First-principles data

* indium gallium oxide (amorphous, 1 In per 1 Ga), Ga atom (with a share of the trapped electrons; neighbours O at 1.85, 1.87 and 1.94 Å; nearest metal Ga at 2.45 Å; 1.4 Å from the defect) at an O vacancy (charge 0; the missing O was bonded to 3 Ga; nearest metals Ga at 1.4 Å, Ga at 1.9 Å, Ga at 2.3 Å, In at 3.4 Å and Ga at 3.7 Å): LAK on r2SCAN geometries (remark: such values missed their lab check; a learned potential made the glass) ⁷¹Ga C_Q 14.8 MHz, electric field gradient asymmetry parameter 0.70
* AlN, tungsten incorporated on the aluminum sublattice, charge +2, spin 1/2, about Cs symmetry, nucleus: W with 4 N at 1.90 to 1.96 Å, part of the defect and with the most spin: HSE (remark: transition-metal guests' couplings missed their lab check; much of the isotropic part may be the PAW potential's error; the PAW potential made test molecules' isotropic parts too large; the orbital term is left out, and may be large; the isotropic part lacks core polarization; in a test radical the isotropic part was over 25% off the all-electron value) ¹⁸³W A-tensor principal component with the smallest absolute value -77.6 MHz, principal ¹⁸³W hyperfine coupling constant (second largest in magnitude) -135 MHz, largest-magnitude principal value of the ¹⁸³W hyperfine tensor -183 MHz